First-principles data

According to HSE06 on r2SCAN geometries, a Ga atom (bonded to 4 O; 3.33 Å from the defect) at an O vacancy (charge +2; the missing O was bonded to 3 Ga; nearest metals Ga at 2.0 Å, Ga at 2.1 Å, Ga at 2.7 Å, Ga at 2.9 Å and Ga at 3.3 Å) in amorphous Ga-Zn-O with Ga:Zn = 5:1 (remark: such values missed their lab check; a learned potential made the glass; includes a lasting rearrangement of the glass) has a ⁷¹Ga QCC (C_Q) of 17.4 MHz.
At the LAK on r2SCAN geometries level, a Ga atom (bonded to 5 O; 2.38 Å from the defect) at interstitial H (charge +1; as a hydroxyl; nearest metals Ga at 2.4 Å, Ga at 2.5 Å, Zn at 2.5 Å, Ga at 2.6 Å and Ga at 3.4 Å) in amorphous Ga-Zn-O with Ga:Zn = 2:1 (remark: such values missed their lab check; a learned potential made the glass; includes a lasting rearrangement of the glass) shows a ⁷¹Ga QCC (C_Q) of 11.8 MHz.
At the DFT (r2SCAN) level, a Ga atom (bonded to 4 O at 1.82 to 1.87 Å) in amorphous Ga2O3 (undefected host, quenched structure no. 6) (remark: such values missed their lab check; a learned potential made the glass) shows a ⁷¹Ga QCC (C_Q) of 9.1 MHz and a ηQ of 0.53.
According to HSE06 on r2SCAN geometries, a Ga atom (bonded to 4 O; to 5 O without the defect; 2.56 Å from the defect) at an O vacancy (charge +2; the missing O was bonded to 2 Ga and 2 Zn; nearest metals Ga at 2.2 Å, Zn at 2.4 Å, Zn at 2.5 Å, Ga at 2.6 Å and Ga at 3.2 Å) in amorphous Ga-Zn oxide (Ga:Zn = 1:1) (remark: such values missed their lab check; a learned potential made the glass) has a ⁷¹Ga QCC (C_Q) of 16.2 MHz.
At the HSE06 on r2SCAN geometries level, a Ga atom (bonded to 4 O; 3.33 Å from the defect) at an O vacancy (charge +2; the missing O was bonded to 1 Ga and 2 Zn; nearest metals Zn at 1.7 Å, Ga at 2.6 Å, Zn at 3.1 Å, Zn at 3.2 Å and Ga at 3.3 Å) in amorphous Ga-Zn-O with Ga:Zn = 1:2 (remark: such values missed their lab check; a learned potential made the glass) shows a ⁷¹Ga QCC (C_Q) of 19.1 MHz.
According to HSE06 on r2SCAN geometries, a Ga atom (bonded to 5 O; to 4 O without the defect; 3.80 Å from the defect) at interstitial H (charge -1; as H on metal; nearest metals Zn at 1.8 Å, In at 1.9 Å, Ga at 2.9 Å, Zn at 2.9 Å and In at 3.1 Å) in amorphous In-Ga-Zn oxide (In:Ga:Zn = 1:4:1) (remark: such values missed their lab check; a learned potential made the glass; usually not the lowest form at this charge) has a ⁷¹Ga QCC (C_Q) of 22.0 MHz.
According to DFT (r2SCAN), a Ga atom (bonded to 5 O; 2.76 Å from the defect) (the higher in coupling of 2 such) at interstitial H (charge -1; as a hydroxyl; nearest metals Ga at 2.6 Å, Ga at 2.6 Å, Ga at 2.8 Å, Ga at 2.8 Å and In at 3.0 Å) in amorphous In-Ga-O with In:Ga = 1:5 (remark: such values missed their lab check; a learned potential made the glass; the structure isn't a minimum in HSE06; metals trap two of the electrons, and in HSE06 such forms are almost never as stable as charge +1; includes a lasting rearrangement of the glass) has a ⁷¹Ga QCC (C_Q) of 9.2 MHz and a ηQ of 0.86.
At the HSE06 on r2SCAN geometries level, a Ga atom (bonded to 4 O; 3.45 Å from the defect) at interstitial H (charge -1; as a hydroxyl; nearest metals Ga at 2.4 Å, Ga at 2.5 Å, In at 2.6 Å, Ga at 2.7 Å and In at 2.9 Å) in a-InGaZnO (In:Ga:Zn = 2:3:1) (remark: such values missed their lab check; a learned potential made the glass; it may ionize in a larger cell; metals trap two of the electrons, and in HSE06 such forms are almost never as stable as charge +1) shows a ⁷¹Ga QCC (C_Q) of -10.7 MHz.
According to LAK on r2SCAN geometries, a Ga atom (neighbours O at 1.83, 1.84, 1.87 and 1.92 Å; nearest metal In at 3.09 Å; 3.19 Å from the defect) at an O vacancy (charge +2; the missing O was bonded to 1 In, 2 Ga and 1 Zn; nearest metals In at 2.2 Å, Ga at 2.3 Å, Ga at 2.3 Å, Zn at 2.4 Å and Ga at 3.2 Å) in a-InGaZnO (In:Ga:Zn = 1:2:1) (remark: such values missed their lab check; a learned potential made the glass; includes a lasting rearrangement of the glass; the sign means little, as η is near 1) has a ⁷¹Ga QCC (C_Q) of -15.1 MHz and a ηQ of 0.99.
According to DFT (r2SCAN), a Ga atom (bonded to 5 O; 3.93 Å from the defect) at interstitial H (charge -1; as a hydroxyl; nearest metals Ga at 2.4 Å, Ga at 2.5 Å, Ga at 2.8 Å, In at 2.9 Å and In at 3.2 Å) in amorphous In-Ga oxide (In:Ga = 1:2) (remark: such values missed their lab check; a learned potential made the glass; metals trap two of the electrons, and in HSE06 such forms are almost never as stable as charge +1; includes a lasting rearrangement of the glass) has a ⁷¹Ga QCC (C_Q) of 9.8 MHz and a ηQ of 0.76.
According to HSE06 on r2SCAN geometries, a Ga atom (bonded to 4 O at 1.82 to 1.85 Å) in a-InGaZnO (In:Ga:Zn = 3:2:1) (undefected host, quenched structure no. 5) (remark: such values missed their lab check; a learned potential made the glass) has a ⁷¹Ga QCC (C_Q) of -7.8 MHz.
According to DFT (r2SCAN), a Ga atom (bonded to 5 O at 1.84 to 2.09 Å) in amorphous In-Ga-O with In:Ga = 2:1 (undefected host, quenched structure no. 4) (remark: such values missed their lab check; a learned potential made the glass) has a ⁷¹Ga QCC (C_Q) of 23.0 MHz and a ηQ of 0.59.